First-principles data

Within r2SCAN, for the best-conducting or the mean polarisation, Sc3Ti2N5 (R-3m) is found to have an energy of the lowest plasmon for the best-conducting or the mean polarisation of 1.81 eV. Ca$_2$MgCd$_2$ (P4/mbm) was studied in r2SCAN, for the best-conducting or the mean polarisation, where its energy of the lowest plasmon for the best-conducting or the mean polarisation equals 8.62 eV. LiSrBiTe (P4/nmm) was studied in r2SCAN+rVV10, for the best-conducting or the mean polarisation, where its energy of the lowest plasmon for the best-conducting or the mean polarisation equals 2.27 eV. Ni$_2$GaAl$_2$ (P$\bar{3}$m1) (wavelength: 633, thickness: 10) was studied in PBE, for the best-conducting or the mean polarisation, where its energy of the lowest plasmon for the best-conducting or the mean polarisation equals 16.24 eV. CaScO2 (I41/amd) was studied in r2SCAN, for the best-conducting or the mean polarisation, where its energy of the lowest plasmon for the best-conducting or the mean polarisation equals 2.67 eV. Within PBEsol, for the best-conducting or the mean polarisation, CaTl$_2$Bi (Fm$\bar{3}$m) (wavelength: 300, thickness: 10) (remark: above a zero of ε1 at 0.93 eV that is too damped to count) is found to have an energy of the lowest plasmon for the best-conducting or the mean polarisation of 10.55 eV. NbTe$_3$ (P2$_1$/m) was studied in r2SCAN+rVV10, for the best-conducting or the mean polarisation, where its energy of the lowest plasmon for the best-conducting or the mean polarisation equals 18.95 eV. PtZnSi (F-43m) was studied in r2SCAN, for the best-conducting or the mean polarisation, where its energy of the lowest plasmon for the best-conducting or the mean polarisation equals 17.07 eV.